* CaRaBaTeO6 (No. 216): vdW-DF2 volume 16 Å³ per atom
* Sr4BaN2O2 (No. 12): r2SCAN volume 22 Å³ per atom
* CrSc5 (No. 65): PET-OMat-S (machine-learned potential) (remark: not the ground state) volume 23 Å³ per atom
* In2AgAsS2 (No. 119): SOGGA11 volume 28 Å³ per atom
* SnSi5 (I-4m2), at 4.5 GPa: r2SCAN volume 21 Å³ per atom
* ordered Cd0.5Hg0.5Te (No. 115), superlattice with a 4 + 4 repeat: Stillinger-Weber (force field) volume 34 Å³ per atom
* Zn2Co2Ge (No. 164): optB88-vdW volume 14 Å³ per atom
* In5As4P (Imm2): r2SCAN volume 28 Å³ per atom
* magnesium polonide (MgPo) (No. 216): HSE06 volume 37 Å³ per atom
* CuAu2 (No. 139): PBEsol volume 15 Å³ per atom
* Sc2SnC (R-3m): PBEsol volume 18 Å³ per atom
* ordered Ta0.75Nb0.25W1.5Mo0.5 (No. 71): PBEsol volume 16 Å³ per atom